Task: estimate the r2SCAN result for CoRh3Bi4P4 (No. 1) (-2% (100) biaxial strain).
Answer: maximum first-shell bond length around phosphorus 2.351 angstrom and strain component in the direction normal to (100) 1.086 %

Q: What does r2SCAN give for Al6PSb5 (No. 47)?
A: The maximum first-shell bond length around phosphorus is 2.611 angstrom.